Simulation summary

Q: What does HSE06 ΔSCF on r2SCAN+rVV10 geometries give for a C atom (in C3H8HfN; bonded to 3 H and N) of the adsorbed product of the step O-H* + (O)2Hf(NEtMe)2* → (O)3Hf(NEtMe)* + HNEtMe (earlier: Hf(NEtMe)4 binds at O-H and loses NEtMe as HNEtMe, then the grafted group loses NEtMe as HNEtMe to another O-H) on non-crystalline SiO2 carrying 4.1 OH per nm² of surface (surface coverage 0.69 nm⁻²) (remark: not checked against measurements; one small patch, and a learned potential made the glass; the surface is metastable, as it has a lower form; the product may have lower forms)?
A: The ΔBE(C 1s) relative to C bonded to 3 H and 1 N in Hf(NEtMe)4(g) is 0.59 eV.